DFT results

r²SCAN+rVV10 run on bare RuO₂(110) facet, reaction AlMe3 → AlMe2* + Me* (dissociative adsorption), periodic surface cell, 1.18 nm² (remark: not checked against measurements; r2SCAN+rVV10's magnetism here may be an artefact) finished: energy of the product relative to the separated reactants = -2.77 eV, reaction energy for the lowest-energy site found, from separated reactants to product = -4.22 eV
HSE06 run on hexagonal La2O3 (P-3m1), Si on La's site next to a vacancy of O, charge 0, spin 1/2, on the O site with 4 La at a mean 2.39 Å, about Cs symmetry, nucleus: La with 6 O at 2.33 to 2.83 Å, 3.87 Å from the atom with the most spin (remark: hardly checked against measurements for such a metal; this charge is never the stable one; the orbital term is left out, and may be large; the isotropic part lacks core polarization) finished: isotropic HFCC for lanthanum-139 = 198 MHz, lanthanum-139 axial hyperfine parameter b (with A∥ = a + 2b) = 6.41 MHz
HSE06 on r²SCAN+rVV10 geometries run on free-standing (101) slab of polar orthorhombic (Pca21) Hf₀.₅Zr₀.₅O₂ with 6 cation layers, polarization along c, alternating Hf and Zr planes, 1 F⁻ adsorbed on the positive surface and as many O replaced by F on the negative surface per 37 Å² cell (remark: not checked against measurements; the bare film is only metastable) finished: reaction energy per pair of surface charges added to the bare film, consuming HF and releasing H₂O (negative = favorable) = -3.559 eV, shift in bulk-based ionization potential from the bare-slab value (averaged over both surfaces) = 0.44 eV
r²SCAN+rVV10 run on 4H-SiC(0001) with bilayer steps and an adsorbed H layer, reaction SiH4(g) + H* → SiH3* + H2(g) (exchange with a surface group; the molecule's Si atom gives one of its own H atoms to the leaving group, and takes the surface's) at a surface C atom at a step's edge, periodic surface cell, 2.62 nm² (remark: not checked against measurements; a higher saddle may lie on the way; the saddle covers only a later part of the step; the saddle covers only part of the step) finished: backward barrier from the adsorbed products = 2.73 eV